DFT results

At the rev-vdW-DF2//r2SCAN+rVV10 level, the reaction WF6 → WF5* + F* (opening one of the surface's Si-N bonds) on a-Si3N4 surface bearing 4.3 NH2 groups and 4.3 NH groups per nm² (lateral cell area: 1.16 nm²) (remark: r2SCAN+rVV10 missed its lab check on barriers; a higher saddle may lie on the way; an unconfirmed saddle; its edge-sharing tetrahedra may be unusually reactive; one patch of a glass that a learned potential made; the adsorbed molecule has a nearly broken bond; the slab has a lower form) shows an activation energy from the adsorbed state of 0.73 eV.

According to HSE06-D3(BJ)//r2SCAN+rVV10, the reaction SiH4(g) → SiH3* + H* (dissociative adsorption) at neighbouring atoms of two dimers in one row (bare Si and bare Si) on 2×1-reconstructed Si(001), otherwise H-terminated (2.36 nm² slab cell) (remark: r2SCAN+rVV10 missed its lab check on barriers; the saddle may be that of another motion) has an activation barrier relative to the adsorbed state of 0.16 eV, a relative energy of the transition state (zero = separated reactants) of -0.20 eV, a reverse reaction barrier of 2.41 eV and an overall reaction barrier, maximum energy rise from any state to a subsequent state of 0.16 eV.

At the HSE06-D3(BJ)//r2SCAN+rVV10 with a ωB97M-V cluster correction level, the etch step (*O)2SiF2 + CHF3(g) → (*O)SiF3 + *OCHF2 (CHF3 breaking the Si-O back bond) on F-terminated α-quartz SiO2(0001) (9.7 F/nm²) (periodic slab with a lateral area of 1.44 nm²) (remark: r2SCAN+rVV10 missed its lab check on barriers) shows an activation barrier relative to the adsorbed reactants of 3.16 eV, a transition state energy ETS referenced to the free reactants of 3.00 eV, an activation energy of the reverse reaction of 1.68 eV and an effective barrier (largest energy rise from an earlier to a later state along the pathway) of 3.16 eV.

At the RPBE//r2SCAN+rVV10 level, the etch step (*Ge)2(*GeH)SiF + HF(g) → (*Ge)(*GeH)SiF2 + *GeH (HF breaking the Si-Ge back bond) on Si0.5Ge0.5(100)-(2×1), with one H on each dimer atom (at the Si that starts bonded to F at 1.61, Ge at 2.38, Ge at 2.39 and Ge at 2.45 Å, whose 2.39 Å bond breaks, 1.22 nm² cell) (remark: r2SCAN+rVV10 missed its lab check on barriers; one random arrangement of the alloy) shows an activation barrier relative to the adsorbed reactants of 1.50 eV, a transition state energy ETS referenced to the free reactants of 1.44 eV and an activation energy of the reverse reaction of 1.79 eV.